Calculated properties

Calculations on Cu3AgSn2S4Se2 (P1) with HSE06 (remark: doubtful: it includes the strain energy of another functional's geometry) yield a formation energy referenced to the Cmc21 phases of Ag₂SnS₂Se and Cu₂SnS₂Se of 4.766 meV atom⁻¹.